Computed values

- α-quartz germanium oxide (P3121, #152), Y_{Ge}–Y_{Ge} complex, charge -1, spin 1/2, about C1 symmetry, nucleus: O with 2 Ge at 1.74 to 1.75 Å, 2.65 Å from the atom with the most spin: PBEsol on HSE06 geometries (remark: this charge is never the stable one) isotropic hyperfine interaction with the oxygen-17 nucleus -0.06 MHz, electron–nuclear dipolar coupling constant T for ¹⁷O (A∥ = A_iso + 2T) -9.24 MHz, quadrupolar coupling constant χ of oxygen-17 -7.31 MHz, atomic spin population (Voronoi partitioning) 0.053 electrons
- rutile TiO2 (P42/mnm), Ga on Ti's site next to Ga on Ti's site, charge -1, spin 1/2, about C2 symmetry, nucleus: O with 3 Ti at 1.94 to 2.00 Å, 2.74 Å from the atom with the most spin, mean of 4 alike: DD-PBE0 on HSE06 geometries (remark: this charge is never the stable one) isotropic hyperfine interaction with the oxygen-17 nucleus -2.88 MHz, electron–nuclear dipolar coupling constant T for ¹⁷O (A∥ = A_iso + 2T) -4.56 MHz, quadrupolar coupling constant χ of oxygen-17 1.60 MHz, atomic spin population (Voronoi partitioning) 0.025 electrons
- o-hafnium dioxide (Pca21, #29), Ta_{Hf}–La_{Hf} complex, charge -3, spin 1/2, about C1 symmetry, nucleus: O with 2 Hf at 2.03 to 2.09 Å and 1 Ta at 2.09 Å, 2.09 Å from the atom with the most spin: HSE06 (remark: the electron may be partly the host's own) isotropic hyperfine interaction with the oxygen-17 nucleus -0.58 MHz, electron–nuclear dipolar coupling constant T for ¹⁷O (A∥ = A_iso + 2T) -3.95 MHz, quadrupolar coupling constant χ of oxygen-17 2.47 MHz, η 0.50, atomic spin population (Voronoi partitioning) 0.037 electrons, p contribution to the site's PAW-sphere spin magnetisation 0.010 electrons
- periclase (magnesia), Na_{Mg}–N_{O} complex, charge 0, spin 1, about C2v symmetry, nucleus: O with 6 Mg at 2.09 to 2.15 Å, 2.92 Å from the atom with the most spin, mean of 2 alike: HSE06 isotropic hyperfine interaction with the oxygen-17 nucleus -4.31 MHz, electron–nuclear dipolar coupling constant T for ¹⁷O (A∥ = A_iso + 2T) -4.74 MHz, quadrupolar coupling constant χ of oxygen-17 -1.08 MHz, η 0.52, atomic spin population (Voronoi partitioning) 0.051 electrons, local s-channel spin population (PAW-sphere projection) 0.002 electrons
- sapphire (aluminium oxide), point defect Se_{O}, charge +1, spin 1/2, about C2 symmetry, nucleus: O with 4 Al at 1.89 to 2.05 Å, 2.72 Å from the atom with the most spin, mean of 2 alike: DD-PBE0 on HSE06 geometries (remark: this charge is never the stable one) isotropic hyperfine interaction with the oxygen-17 nucleus -35.6 MHz, electron–nuclear dipolar coupling constant T for ¹⁷O (A∥ = A_iso + 2T) -12.8 MHz, quadrupolar coupling constant χ of oxygen-17 2.07 MHz, atomic spin population (Voronoi partitioning) 0.081 electrons
- monoclinic zirconium oxide, F_{i}–Cl_{O} complex, charge +1, spin 1/2, on the O site with 3 Zr at a mean 2.09 Å, about C1 symmetry, nucleus: O with 4 Zr at 2.17 to 2.26 Å, 2.66 Å from the atom with the most spin: r2SCAN on HSE06 geometries (remark: this charge is never the stable one; in a test radical the isotropic part was over 25% off the all-electron value) isotropic hyperfine interaction with the oxygen-17 nucleus -9.34 MHz, electron–nuclear dipolar coupling constant T for ¹⁷O (A∥ = A_iso + 2T) -4.69 MHz
- cubic yttrium(III) oxide, Ge_{Y}–F_{O} complex, charge -1, spin 1/2, on the Y site with 6 O at a mean 2.28 Å, about C1 symmetry, nucleus: O with 1 Ge at 1.92 Å and 3 Y at 2.26 to 2.42 Å, 1.92 Å from the atom with the most spin: PBEsol on HSE06 geometries isotropic hyperfine interaction with the oxygen-17 nucleus -1.24 MHz, electron–nuclear dipolar coupling constant T for ¹⁷O (A∥ = A_iso + 2T) -6.74 MHz, quadrupolar coupling constant χ of oxygen-17 -2.93 MHz, atomic spin population (Voronoi partitioning) 0.051 electrons
- monoclinic gallia, Sn_{Ga}–Li_{Ga} complex, charge 0, spin 1/2, on the Ga site with 6 O at a mean 2.00 Å and the Ga site with 6 O at a mean 2.00 Å, about C1 symmetry, nucleus: O with 3 Ga at 1.84 to 1.96 Å, 2.98 Å from the atom with the most spin: DD-PBE0 on HSE06 geometries isotropic hyperfine interaction with the oxygen-17 nucleus -6.09 MHz, electron–nuclear dipolar coupling constant T for ¹⁷O (A∥ = A_iso + 2T) -4.67 MHz, quadrupolar coupling constant χ of oxygen-17 4.71 MHz, atomic spin population (Voronoi partitioning) 0.024 electrons
- hexagonal La2O3 (P-3m1), N on O's site next to Si on La's site, charge +1, spin 1/2, on the O site with 6 La at a mean 2.73 Å, about Cs symmetry, nucleus: O with 1 Si at 1.65 Å and 3 La at 2.67 to 2.82 Å, 3.15 Å from the atom with the most spin, mean of 2 alike: PBEsol on HSE06 geometries (remark: this charge is never the stable one) isotropic hyperfine interaction with the oxygen-17 nucleus -4.07 MHz, electron–nuclear dipolar coupling constant T for ¹⁷O (A∥ = A_iso + 2T) -3.26 MHz, quadrupolar coupling constant χ of oxygen-17 -2.80 MHz, atomic spin population (Voronoi partitioning) 0.022 electrons
- ordered Hf0.5Zr0.5O2 (Pc, #7), point defect W_{Hf}, polar orthorhombic phase, Hf and Zr in alternate (001) planes, charge 0, spin 1, about C1 symmetry, nucleus: O with 1 W at 2.08 Å, 2 Zr at 2.14 to 2.26 Å and 1 Hf at 2.26 Å, 2.08 Å from the atom with the most spin: r2SCAN on HSE06 geometries (remark: in a test radical the isotropic part was over 25% off the all-electron value) isotropic hyperfine interaction with the oxygen-17 nucleus -2.41 MHz, electron–nuclear dipolar coupling constant T for ¹⁷O (A∥ = A_iso + 2T) 2.33 MHz
- cassiterite (stannic oxide), Zn_{Sn}–Zn_{Sn} complex, charge -3, spin 1/2, about Cs symmetry, nucleus: O with 1 Sn at 2.10 Å and 2 Zn at 2.15 to 2.21 Å, with the most spin: HSE06 isotropic hyperfine interaction with the oxygen-17 nucleus -48.2 MHz, electron–nuclear dipolar coupling constant T for ¹⁷O (A∥ = A_iso + 2T) -136 MHz, quadrupolar coupling constant χ of oxygen-17 -14.7 MHz, η 0.34, atomic spin population (Voronoi partitioning) 0.946 electrons, local s-channel spin population (PAW-sphere projection) 0.013 electrons
- α-quartz silicon dioxide, Li_{i}–Mg_{Si} complex, charge +1, spin 1, about C2 symmetry, nucleus: O with 2 Si at 1.60 to 1.63 Å, 2.5 Å from the atom with the most spin, mean of 2 alike: HSE06 (remark: the ground state is unsure) isotropic hyperfine interaction with the oxygen-17 nucleus -5.08 MHz, electron–nuclear dipolar coupling constant T for ¹⁷O (A∥ = A_iso + 2T) -5.95 MHz, quadrupolar coupling constant χ of oxygen-17 -4.73 MHz, η 0.21, atomic spin population (Voronoi partitioning) 0.062 electrons, local s-channel spin population (PAW-sphere projection) 0.002 electrons